DFT results

Formula, Space group, Case, Method, Remark, Result
rhombohedral KRhTe2, #160, -, SevenNet-l3i5 (machine-learned potential), -, volume per atom 28.9 Å³/atom
monoclinic TaW3Mo4, #10, -, r²SCAN, -, bulk modulus B_0 281 GPa
orthorhombic Ca2TiPt3Si4, #21, -, HISS, -, electronic DOS in a window of about ±0.4 eV centered on the Fermi energy 0.343 states/eV per atom
monoclinic Cd3AlGa2Bi3Te3, #8, -, PBEsol, -, S-wave velocity of the polycrystalline material 1.685 km/s; Debye temperature (elastic) 175.0 K
orthorhombic ordered Hf0.25Ti0.75O2, #71, "point defect V_O^× (site 2 of 3), 36-atom supercell, elemental reference states", MACE-MPA-0 (machine-learned potential), -, formation energy 4.18 eV
trigonal YSc5Ga6O18, #143, -, PBEsol, -, volume per atom 11.1 Å³/atom
In3Ga2N5, Imm2, "neutral In-on-Ga antisite, 30-atom cell, from the pure elements", PBEsol, -, formation energy 1.20 eV
double perovskite Sr2AlTaO6, -, "point defect Zn_Ta, site fraction 1/4", N12, doubtful, total spin moment per cell 3.001 μB